Simulation summary

## NiRhIr (Imm2)
r²SCAN results
mean interband ε2 from 800 to 2500 nm: 106

## Hf4MoIn3 (P4/mmm)
r²SCAN results
electrons per atom (filled shells, Hf 5d): 3.0
band centre from the Fermi level (filled shells, Hf 5d): -2.05 eV
electrons per atom (filled shells, Mo 4d): 5.4
band centre from the Fermi level (filled shells, Mo 4d): -1.93 eV
electrons per atom (filled shells, In 5s): 1.1
band centre from the Fermi level (filled shells, In 5s): -6.44 eV